First-principles data

| Compound | Symmetry | Case | Method | Result |
|---|---|---|---|---|
| Mg2Zn3S4Te | R3m | - | r2SCAN meta-GGA | lattice constant a 3.972 Å; lattice constant c 49.49 Å; density 3.687 g/cm³; mean distance to the nearest neighbour 2.394 Å |
| Pd$_6$Ta$_7$ | R$\bar{3}$m | at the lattice parameters of Ta$_7$Ni$_6$ | DFT (PBEsol) | elastic constant C33 651.9 GPa; elastic constant C44 108.0 GPa; Poisson's ratio (Hill average) 0.337; longitudinal speed of sound in a polycrystal 6.040 km/s; transverse speed of sound in a polycrystal 2.995 km/s; elastic Debye temperature 414.7 K |
| GaSeS | P1 | - | HISS | mean electron mass 0.30 m_e |
| MgCd2Zn4Te7 | R3m | at 4 GPa | DFT-LDA | calculated smallest direct gap 1.024 eV |
| PtSn$_3$S$_2$Se$_6$ | P2/m | - | HSE06+D3 | calculated smallest direct gap 1.265 eV |
| NiPd$_6$Fe | P4/mmm | - | EAM (force field) | shear modulus (Hill average) 55.72 GPa; Young's modulus (Hill average) 152.3 GPa; elastic constant C11 233.6 GPa; elastic constant C12 169.1 GPa; elastic constant C13 169.5 GPa; elastic constant C33 232.1 GPa |
| SnIn$_4$Ca$_5$ | P4/mmm | - | DFT (PBEsol) | density of states within about 0.2 eV of the Fermi level 0.479 states/eV per atom |
| Pt$_6$ZrY | P4/mmm | - | DFT (PBEsol) | lowest optical phonon at the zone centre (negative if imaginary) 92.45 cm⁻¹ |
| CH4N2O | P21/c | - | r2SCAN+D3(BJ) | volume 8.6 Å³/atom |
| GaAlAg$_2$Se$_4$ | I$\bar{4}$ | under biaxial strain of -0.8% in the (001) plane | r2SCAN meta-GGA | volume 24.6 Å³/atom |
| Ru$_2$NbTa$_3$ | P$\bar{1}$ | - | MACE-MPA-0 (machine-learned potential) | transverse speed of sound in a polycrystal 2.287 km/s; elastic Debye temperature 301.0 K |
| V4N | Pm-3m | -1% biaxial strain in the (110) plane | DFT-LDA | volume 11.4 Å³/atom |
| C$_{14}$H$_8$S$_2$ | P2$_1$/c | - | PET-OMAD-S+D3(BJ) (machine-learned potential) | shear modulus (Hill average) 5.48 GPa; Young's modulus (Hill average) 14.30 GPa; Poisson's ratio (Hill average) 0.305 |
| SnMg$_4$SiO$_8$ | P3m1 | - | r2SCAN meta-GGA | hole mass (harmonic mean over directions) 3.609 m_e |
| Ru$_3$V$_2$ | I4/mmm | - | r2SCAN meta-GGA | lattice constant a 2.987 Å; lattice constant c 15.27 Å; density 9.874 g/cm³; mean distance to the nearest neighbour 2.502 Å |
| MgSc3O | Pm-3m | - | r2SCAN meta-GGA | density of states within about 0.2 eV of the Fermi level 0.523 states/eV per atom |